Simulation summary

Within transition-state theory on r²SCAN+rVV10, the reaction O-H* + WF6 → O-WF5* + HF on methyl-functionalized amorphous SiO2 (model of SiOCH) with 2.8 Si-CH3/nm² and 1.4 OH/nm² (1.45 nm² cell, gas at 10 Pa) (remark: this method missed its lab check on sticking probabilities; one patch of a glass that a learned potential made; the slab may have a lower form) is found to have a log10 of the net rate per site in s⁻¹, ignoring competing reactions (150 °C) of -4.3, a log10 of the net rate per site in s⁻¹, ignoring competing reactions (250 °C) of -3.6, a log10 of the net rate per site in s⁻¹, ignoring competing reactions (350 °C) of -3.1 and a log10 of the net rate per site in s⁻¹, ignoring competing reactions (450 °C) of -2.7.